Within DFT (PBE), AuAg₃(0001) surface in No. 194 (4.8 Å film) (remark: doubtful) is found to have a density of states within about 0.2 eV of the Fermi level of 0.281 states/eV per atom.

Within DFT (PBE), a (001)-oriented slab of IrCoSi₂ (about 9 Å thick, with Pd for the outermost Ir) is found to have a density of states within about 0.2 eV of the Fermi level of 0.460 states/eV per atom.

The (110) surface of In2O3 in C2/m (6.4 Å film) was studied in rev-vdW-DF2, where its electron affinity equals 5.79 eV. Experiment gives In2O3 (Ia-3) an electron affinity of 4.5 eV.

Within HSE06@PBE, a sheet of beta-TeO2 in Pbca (2 layers) is found to have an electron affinity of 3.24 eV.